Simulation summary

We ran r2SCAN meta-GGA on ordered ZnSe0.5Te0.5 (R3m) (R3m-type order, 12% pairs of dissimilar atoms) and found that its formation energy is -0.68 eV atom⁻¹.